formula & space group & case & functional & result & measured \\
\hline
calcium silver germanide Ca₃Ag₂Ge & P4/mmm, no. 123 & - & rMS-RPBEl & density of states within about 0.2 eV of the Fermi energy 0.491 states/eV per atom & - \\
FePdCu2 & P4mm & - & MGGAC & density of states within about 0.2 eV of the Fermi energy 0.510 states/eV per atom; mean magnitude of the group velocity on the Fermi surface 4.874 10⁵ m/s; spin polarization around the Fermi energy -44.41 %; largest on-site spin moment 3.193 Bohr magnetons & - \\
intermetallic TiRhZn & P3̄m1, no. 164 & - & hybrid DFT (HSE06) & density of states within about 0.2 eV of the Fermi energy 0.353 states/eV per atom & - \\
SrPt3P & P4mm & - & OFR2 & density of states within about 0.2 eV of the Fermi energy 0.576 states/eV per atom & - \\
intermetallic NbPt₂ & Fd3̄m, no. 227 & - & HSE12 & density of states within about 0.2 eV of the Fermi energy 0.985 states/eV per atom; Hill-averaged shear modulus GH 106.8 GPa; Young's modulus (Voigt–Reuss–Hill average) 283.6 GPa; single-crystal elastic constant C11 377.4 GPa; single-crystal elastic constant C12 222.1 GPa; single-crystal elastic constant C44 132.2 GPa & - \\
intermetallic Ti₄Ru₃Cu & Pmmm, no. 47 & in the Ti₄Co₃Cu lattice & DFT (r2SCAN) & density of states within about 0.2 eV of the Fermi energy 0.578 states/eV per atom & - \\
Au3Cu5 & Cmmm & - & DFT-PBEsol & density of states within about 0.2 eV of the Fermi energy 0.293 states/eV per atom & - \\
nickel telluride Ni₂Te & Cmcm, no. 63 & - & DFT (r2SCAN) & density of states within about 0.2 eV of the Fermi energy 1.057 states/eV per atom & - \\
orthorhombic PtSi & Pnma & - & DFT (LDA) & density of states within about 0.2 eV of the Fermi energy 0.244 states/eV per atom & - \\
intermetallic MgHfIrZn & F4̄3m, no. 216 & in the MgTiIrZn lattice & DFT-PBEsol & density of states within about 0.2 eV of the Fermi energy 0.527 states/eV per atom; mean magnitude of the group velocity on the Fermi surface 4.875 10⁵ m/s; free-carrier plasma energy averaged over all directions 4.860 eV; ⟨ρλ⟩ (orientational average) 10.69 10⁻¹⁶ Ω m² & - \\
intermetallic MnAl & P4/mmm, no. 123 & at 5 GPa & DFT-PBEsol & density of states within about 0.2 eV of the Fermi energy 0.980 states/eV per atom; mean magnitude of the group velocity on the Fermi surface 2.797 10⁵ m/s; spin polarization around the Fermi energy -82.57 %; largest on-site spin moment 1.795 Bohr magnetons & MnAl (τ, P4/mmm) at ambient pressure: ordered moment 1.94 μB (for Mn) \\
intermetallic BaMg₂Pt & R3m, no. 160 & - & SCAN & density of states within about 0.2 eV of the Fermi energy 0.577 states/eV per atom; mean magnitude of the group velocity on the Fermi surface 4.830 10⁵ m/s & - \\
tantalum tungsten molybdenum arsenide TaWMo₂As₄ & Amm2, no. 38 & - & hybrid DFT (HSE06) & density of states within about 0.2 eV of the Fermi energy 0.274 states/eV per atom & - \\
intermetallic ScZnNiIn & F4̄3m, no. 216 & - & optPBE-vdW & density of states within about 0.2 eV of the Fermi energy 0.536 states/eV per atom; mean magnitude of the group velocity on the Fermi surface 4.499 10⁵ m/s; Hill-averaged shear modulus GH 33.74 GPa; Young's modulus (Voigt–Reuss–Hill average) 90.31 GPa; single-crystal elastic constant C11 113.2 GPa; single-crystal elastic constant C12 83.06 GPa & - \\
zirconium telluride Zr₃Te & P4/mmm, no. 123 & - & WC & density of states within about 0.2 eV of the Fermi energy 1.381 states/eV per atom & - \\
intermetallic TaAuZn₄ & P6/mmm, no. 191 & - & r2SCAN+SOC & density of states within about 0.2 eV of the Fermi energy 0.364 states/eV per atom & - \\